Computed values

LaPtBN (P4/nmm, #129) by TM → density of states within about 0.4 eV of the Fermi energy 0.311 states/eV per atom
ScV2AlO6 (R3, #146), Si on the Al site (Si_Al), site fraction 1/4 by HSE06 hybrid DFT → density of states within about 0.4 eV of the Fermi energy 0.006 states/eV per atom, net μ_spin per cell 17 μ_B, largest local magnetic moment (spin contribution) 2.223 μ_B
SrCuBi (P-6m2) by HSE06 hybrid DFT → density of states within about 0.4 eV of the Fermi energy 0.139 states/eV per atom
lanthanum titanium trioxide (LaTiO3) (R-3c, #167), Cl on the O site (Cl_O), site fraction 1/18 by MS1 → density of states within about 0.4 eV of the Fermi energy 0.512 states/eV per atom
BaPt2As2 (I4/mmm) by DFT-LDA → density of states within about 0.4 eV of the Fermi energy 0.458 states/eV per atom
Nb3S4 (P63/m), Fe substituting for Nb, 8.33% Fe by r2SCAN meta-GGA → density of states within about 0.4 eV of the Fermi energy 0.377 states/eV per atom, spin polarisation of the electronic states near the Fermi level -0.45 %, net μ_spin per cell 2.596 μ_B, largest local magnetic moment (spin contribution) 3.027 μ_B
Ba2Au3Ga4Ge (P-4m2, #115) by TASK → density of states within about 0.4 eV of the Fermi energy 0.425 states/eV per atom
SnGe11 (Pm), Al substituting for Ge (site 1 of 11), 1 in 44 by HSE06 hybrid DFT → density of states within about 0.4 eV of the Fermi energy 0.100 states/eV per atom
Ca2LaN2 (R-3m, #166), neutral antisite La on the Ca sublattice (La_Ca), 35-atom supercell by r²SCAN+D3(BJ) → density of states within about 0.4 eV of the Fermi energy 0.210 states/eV per atom
Mo8P5 (Pm), C substituting for P (site 3 of 5), 1 in 10 by r2SCAN meta-GGA → density of states within about 0.4 eV of the Fermi energy 0.546 states/eV per atom
Sc4RhNi2 (R-3m) by OFR2 → density of states within about 0.4 eV of the Fermi energy 0.629 states/eV per atom
Ag3SbTe4 (Pmn21, #31), Hf on the Sb site (Hf_Sb), site fraction 1/4 by DFT (PBEsol) → density of states within about 0.4 eV of the Fermi energy 0.392 states/eV per atom
Y5InAl4 (P4/mmm, #123) by HSE06 hybrid DFT → density of states within about 0.4 eV of the Fermi energy 0.343 states/eV per atom
WMoGe2Si2 (Amm2, #38) by rev-vdW-DF2 → density of states within about 0.4 eV of the Fermi energy 0.189 states/eV per atom
Zr2PtSi2 (Immm) by DFT (PBEsol) → density of states within about 0.4 eV of the Fermi energy 0.548 states/eV per atom
WMo9Ge6 (C2, #5), vanadium on the Mo site (6-fold site), site fraction 1/18 by WC → density of states within about 0.4 eV of the Fermi energy 0.669 states/eV per atom
Y4RuIr2 (R-3m, #166), neutral H interstitial (H_i), 28-atom supercell by r²SCAN+D3(BJ) → density of states within about 0.4 eV of the Fermi energy 0.463 states/eV per atom
MgMnSi (P4/nmm), neutral Si vacancy, 24-atom cell by HSE06 hybrid DFT → density of states within about 0.4 eV of the Fermi energy 0.328 states/eV per atom, spin polarisation of the electronic states near the Fermi level 8.74 %, net μ_spin per cell 26.43 μ_B, largest local magnetic moment (spin contribution) 3.576 μ_B
A15 V3Pt (Pm-3n, #223), Ta on the vanadium site (Ta_V), site fraction 1/24 by OFR2 → density of states within about 0.4 eV of the Fermi energy 1.200 states/eV per atom
hexagonal close-packed palladium by r²SCAN-L → density of states within about 0.4 eV of the Fermi energy 1.889 states/eV per atom
Y5C (R-3m) by DFT-LDA → density of states within about 0.4 eV of the Fermi energy 1.256 states/eV per atom
HfSnPt2Se8 (P-1, #2), Ga on the Sn site (Ga_Sn), site fraction 1/4 by HSE06 hybrid DFT → density of states within about 0.4 eV of the Fermi energy 0.127 states/eV per atom
Zr5Si3 (Fmmm, #69), Al on the Si site (Al_Si) (9-fold site), site fraction 1/12 by HSE06 hybrid DFT → density of states within about 0.4 eV of the Fermi energy 0.702 states/eV per atom
CoPt3Ni4 (P4/mmm), Fe substituting for Pt (site 1 of 2), 16.7% Fe by OFR2 → density of states within about 0.4 eV of the Fermi energy 1.151 states/eV per atom, spin polarisation of the electronic states near the Fermi level -48.60 %, net μ_spin per cell 13.17 μ_B, largest local magnetic moment (spin contribution) 3.061 μ_B
Mg3Pd4Sb (R-3m, #166) by r²SCAN-L → density of states within about 0.4 eV of the Fermi energy 0.307 states/eV per atom
C11b Cr2Al (I4/mmm) by rev-vdW-DF2 → density of states within about 0.4 eV of the Fermi energy 0.769 states/eV per atom
V10Si6C (P-31m, #162), neutral vanadium monovacancy (v_V) (site 1 of 3), 34-atom supercell by DFT-LDA → density of states within about 0.4 eV of the Fermi energy 0.692 states/eV per atom
Co3Cu3Al8 (P-1), neutral Cu vacancy (10-fold site), 28-atom cell by DFT-LDA → density of states within about 0.4 eV of the Fermi energy 0.389 states/eV per atom
Hf4ZrCu (P4/mmm, #123) by DFT (PBEsol) → density of states within about 0.4 eV of the Fermi energy 1.033 states/eV per atom
Mo6PtNi (P4/mmm, #123) by r²SCAN+SOC → density of states within about 0.4 eV of the Fermi energy 0.852 states/eV per atom
rock-salt InN (Fm-3m), F substituting for N, 6.25% F by DFT (PBEsol) → density of states within about 0.4 eV of the Fermi energy 0.091 states/eV per atom
δ-TiCu by DFT (PBEsol) → density of states within about 0.4 eV of the Fermi energy 1.125 states/eV per atom, Voigt–Reuss–Hill shear modulus 33.44 GPa, polycrystalline Young's modulus (Hill) 92.80 GPa, elastic modulus C11 141.0 GPa, elastic modulus C12 131.1 GPa, elastic modulus C13 127.3 GPa [experimental value: TiCu (amorphous): Young's modulus 96.7 GPa (293 K)]